* Ag15Mg8GaSi8Se32 [P-4]: HSEsol theoretical band gap Eg 0.96 eV
* SbO(PO4) [C2/c]: HSE06 theoretical band gap Eg 4.84 eV
* MgAl₂O₄ (magnesium aluminate) [I4₁/amd, tetragonal]: HSE06 theoretical band gap Eg 6.63 eV
* Ta₄BaO₆ [P4/mmm, tetragonal]: r2SCAN theoretical band gap Eg 0.00 eV
* La31SnO32Se8S16 [Pmm2]: HSE06 theoretical band gap Eg 1.58 eV
* Ca3HfP2Se2 [Cmmm]: evGW0 theoretical band gap Eg 0.87 eV
* B-type yttrium oxide: DD-RSH-CAM with spin-orbit coupling theoretical band gap Eg 6.91 eV [experiment: Y2O3 (Ia-3): band gap 5.6 eV (approximate value)]
* Be₃Cd₄MgTe₈ [P4̄, tetragonal]: HSE06 theoretical band gap Eg 2.55 eV